DFT results

We ran optPBE-vdW on In incorporated on the Pt sublattice (In_Pt) in NbPt2 (Immm, No. 71) (1 out of 18) and found that its DOS within ~0.4 eV of E_F is 0.549 states/eV per atom.
We ran optPBE-vdW on Ge incorporated on the As sublattice (Ge_As) in In3AlAsSb3 (Amm2, No. 38) (1 out of 4) and found that its substitution energy is 0.9 eV.
We ran r2SCAN meta-GGA on Ge incorporated on the Ga sublattice (Ge_Ga) in Ca3GaO (Pm-3m, No. 221) (1 out of 8) (remark: doubtful) and found that its substitution energy is -0.9 eV.
When a (001) slab of In2Al (C2/c, No. 15) (film 11.1 angstroms in thickness) is calculated with PET-MAD-S 1.6 (machine-learned potential) (remark: doubtful), the γ_surf is 0.5 J m⁻².
When Ni2Zn2Ge (P-3m1, No. 164) is calculated with MACE-MPA-0 (machine-learned potential), the formation energy per atom is -0.2 eV atom⁻¹.
We ran MS1 on Ta4GaSe4S4 (F-43m, No. 216) and found that its DOS within ~0.4 eV of E_F is 0.541 states/eV per atom.
When a (001) thin film of ErTiGe (ca. 8 Å thick, outermost erbium exchanged for lanthanum) is calculated with PBEsol+U+SOC, the DOS within ~0.2 eV of E_F is 0.931 states/eV per atom, the maximum spin magnetic moment on a single atom is 0.307 μ_B and the magnitude of the largest atomic orbital magnetic moment is 0.006 μ_B.
When a neutral H interstitial in MgCd2HgS4 (Pm) (32-atom cell) is calculated with r2SCAN meta-GGA, the greatest distance moved by any host atom is 0.486 Å.
When HfSnPtSe6 (R3) is calculated with r2SCAN+D3(BJ), the formation energy per atom is -0.7 eV atom⁻¹.
We ran DFT (PBEsol) on a neutral Cu antisite on the Ru site (Cu_Ru) (site 2 of 2) in Ru2Ni3CuAl6 (P4mm, No. 99) (48 atoms per supercell) and found that its DOS within ~0.4 eV of E_F is 0.376 states/eV per atom.
When a (10-10) slab of Sc2Rh4ZnSn (R-3m, No. 166) (film 5.1 angstroms in thickness) is calculated with r2SCAN meta-GGA, the mean nearest-neighbour distance is 2.552 Å, the film thickness t from the outermost nuclear positions is 3.880 Å and the smallest interatomic separation is 2.476 Å.
We ran MS0 on Li2TlAsI6 (R-3, No. 148) (remark: doubtful: it includes the strain energy of another functional's geometry) and found that its formation energy per atom is -0.8 eV atom⁻¹.
We ran DFT (PBEsol) on a (11-20) slab of CsFeGaF6 (P312, No. 149) (film 8.1 angstroms in thickness) and found that its electron affinity is 3.9 eV.
When a neutral Nb antisite on the Pd site (Nb_Pd) in Zr2NbPd (P4/mmm, No. 123) (32-atom supercell, elemental reference states) is calculated with DFT (PBEsol), the E_f is 1.9 eV.
We ran HSE03 on a (010) slab of R-diniobium pentoxide (film 9.6 angstroms in thickness) and found that its IP is 7.2 eV. When Nb2O5 (phase not stated) is measured, the ionisation energy is 7.79 eV.
When the (010) surface of Fe4Ni5 (Immm) (4.4 Å film) is calculated with DFT (PBEsol) (remark: doubtful: a label or description may not fit the structure that was computed), the WF is 4.4 eV.